[DFT (r2SCAN)] Sn7YLa2 (Cmmm, no. 65), Mössbauer signal from 119Sn nuclei: average isomer shift relative to CaSnO3 or SnO2 = 2.28 mm/s
[DFT (r2SCAN)] NbPaO5 (P2221, no. 17): average volume per atom = 14.4 Å³ per atom
[DFT (r2SCAN)] CaCuPdF6 (P42nm): n-type DOS effective mass = 5.3 m0, electron effective density of states (Nc) at 300 K = 3e+20 cm^-3, splitting between the lowest CB and the next like-spin CB = 0.52 eV, valence-band hole effective mass = 5.8 m0, hole DOS mass mdh = 10 m0, Nv at 300 K = 7.9e+20 cm^-3
[DFT (r2SCAN)] Pd9Mn2Te (P4/mmm, no. 123): first-neighbor distance r(Mn–Pd) = 2.74 Å, shortest Pd–Pd distance = 2.76 Å, first-neighbor distance r(Pd–Te) = 2.79 Å
[DFT (r2SCAN)] ZrZnIn (P63/mmc): principal EFG component Vzz at the Zr site = -12.2 ×10²¹ V/m², electric field gradient asymmetry η at the zirconium nucleus = 0.00, Zr quadrupolar coupling constant CQ (absolute value) = 52.1 MHz, highest zero-field quadrupole resonance frequency of the Zr nuclei = 15.6 MHz, principal EFG component Vzz at the Zn site = 2.50 ×10²¹ V/m², electric field gradient asymmetry η at the zinc nucleus = 0.00
[DFT (r2SCAN)] AlHoO3 (Pnma, no. 62): average partial charge on holmium by Bader partitioning = 2.20 e, average partial charge on aluminum by Bader partitioning = 2.59 e, average partial charge on oxygen by Bader partitioning = -1.60 e
[DFT (r2SCAN)] Ti6RuSn2 (P-62m): Drude plasma energy ħΩ_p = 2.27 eV, rms Fermi velocity ⟨v_F²⟩^(1/2) = 1.89 ×10⁵ m/s, product of electrical resistivity ρ and carrier mean free path λ = 19.9 ×10⁻¹⁶ Ω m², minimum plasma frequency = 1.44 eV, maximum Drude plasma frequency = 3.36 eV, ρλ along the most favorable axis = 10.1 ×10⁻¹⁶ Ω m²
[DFT (r2SCAN)] Pd2MgSi (Cmcm, no. 63): principal EFG component Vzz at the Mg site = 0.83 ×10²¹ V/m², electric field gradient asymmetry η at the magnesium nucleus = 0.34, Mg quadrupolar coupling constant CQ (absolute value) = 3.98 MHz, highest zero-field quadrupole resonance frequency of the Mg nuclei = 1.17 MHz, principal EFG component Vzz at the Pd site = 3.98 ×10²¹ V/m², electric field gradient asymmetry η at the palladium nucleus = 0.16
[DFT (r2SCAN)] Ga3IrBa2 (P63/mmc, no. 194): average volume per atom = 24.3 Å³ per atom
[DFT (r2SCAN)] TiNiIrGa (F-43m): ΔE to next VB (same spin) = 0.00 eV
[DFT (r2SCAN)] Al6Cu3Fe (P3m1, no. 156): first-neighbor distance r(Fe–Al) = 2.40 Å, first-neighbor distance r(Cu–Al) = 2.44 Å
[DFT (r2SCAN)] GaInAgZr (Pmmm, no. 47): N(EF) = 0.31 per eV per atom